Simulation summary

PBE predicts that Hf4Sn2SiGeO16 in Pmmm has a distance from Si to its farthest first-shell neighbor of 1.937 Å.
PBE gives Pt2SiGe in Pmc21, orthorhombic (+0.75% strain applied along the [100] axis) a distance from Si to its farthest first-shell neighbor of 3.000 Å and a mean transverse strain ε_trans of -0.278 %.
PBE predicts that PdPt3Ge2Si2 in Pm, monoclinic (ε_biax = +1.2% in the (001) plane) has a distance from Si to its farthest first-shell neighbor of 3.014 Å and a (001) out-of-plane strain of -1.213 %.
r2SCAN gives ZrTi3Si8 in Amm2, orthorhombic a distance from Si to its farthest first-shell neighbor of 3.163 Å.
PBE gives SnSiO4 in Cmmm (+3% biaxial strain in the (010) plane) a distance from Si to its farthest first-shell neighbor of 1.913 Å and a (010) out-of-plane strain of -0.599 %.
LDA predicts that GeSiO4 in C2, monoclinic (ε_biax = +0.8% in the (001) plane) has a distance from Si to its farthest first-shell neighbor of 1.627 Å and a (001) out-of-plane strain of -0.093 %.
PBE predicts that TaVMoSi6 in P2 (-2.4% biaxial strain in the (001) plane) has a distance from Si to its farthest first-shell neighbor of 3.239 Å and a (001) out-of-plane strain of 1.321 %.
PBEsol gives Pt7Si4 in Imm2, orthorhombic a distance from Si to its farthest first-shell neighbor of 3.110 Å.
PBE gives PdNi3Ge2Si2 in Pm, monoclinic (ε_biax = +2% in the (001) plane) a distance from Si to its farthest first-shell neighbor of 2.942 Å and a (001) out-of-plane strain of -2.296 %.
PBE predicts that Sn2GeSi7 in Cm (-1% biaxial strain in the (010) plane) has a distance from Si to its farthest first-shell neighbor of 2.602 Å and a (010) out-of-plane strain of 0.513 %.
PBE gives YbScSi2 in Amm2, orthorhombic (ε_biax = -0.75% in the (100) plane) a distance from Si to its farthest first-shell neighbor of 2.425 Å and a (100) out-of-plane strain of 0.363 %.
PBEsol gives GeSi2O6 in C2, monoclinic (+1.2% strain applied along the [001] axis) a distance from Si to its farthest first-shell neighbor of 1.632 Å and a mean transverse strain ε_trans of -0.236 %.
r2SCAN predicts that Sn4GeSi7 in Cm, monoclinic (+2% strain applied along the [010] axis) has a distance from Si to its farthest first-shell neighbor of 2.622 Å and a mean transverse strain ε_trans of -0.442 %.
PBEsol predicts that HfTaTiVSi8 in Cm, monoclinic (-1% strain applied along the [010] axis) has a distance from Si to its farthest first-shell neighbor of 2.839 Å and a mean transverse strain ε_trans of 0.321 %.
PBE predicts that PbSi3Ge4 in Amm2, orthorhombic has a distance from Si to its farthest first-shell neighbor of 2.539 Å.
PBEsol predicts that ScNbSi2 in Pmn21, orthorhombic (ε_biax = +2.4% in the (010) plane) has a distance from Si to its farthest first-shell neighbor of 2.921 Å and a (010) out-of-plane strain of -1.891 %.
PBEsol gives Sn2GeSiO8 in C2, monoclinic (ε_biax = -1% in the (001) plane) a distance from Si to its farthest first-shell neighbor of 1.640 Å and a (001) out-of-plane strain of 0.409 %.
r2SCAN gives FeB-type TiSi in Pnma (+0.8% uniaxial strain along [010]) a distance from Si to its farthest first-shell neighbor of 2.747 Å and a mean transverse strain ε_trans of -0.228 %.
r2SCAN gives Ti2PtPdSi2 in Pmn21, orthorhombic a distance from Si to its farthest first-shell neighbor of 2.769 Å.
r2SCAN gives Pd5IrGeSi2 in Amm2, orthorhombic (ε_biax = -3% in the (010) plane) a distance from Si to its farthest first-shell neighbor of 2.714 Å and a (010) out-of-plane strain of 4.473 %.
PBE gives orthorhombic tridymite (SiO2) in C2221, orthorhombic (ε_biax = +2.4% in the (001) plane) a distance from Si to its farthest first-shell neighbor of 1.626 Å and a (001) out-of-plane strain of 0.293 %.
LDA gives Ti4Si3Ge in Cmmm, orthorhombic a distance from Si to its farthest first-shell neighbor of 2.823 Å.
r2SCAN gives Sn2Si7C in P1 (-2.4% biaxial strain in the (001) plane) a distance from Si to its farthest first-shell neighbor of 2.562 Å and a (001) out-of-plane strain of 1.243 %.
PBE predicts that GeSi4 in C2/m, monoclinic (+3% strain applied along the [010] axis) has a distance from Si to its farthest first-shell neighbor of 2.437 Å and a mean transverse strain ε_trans of -0.597 %.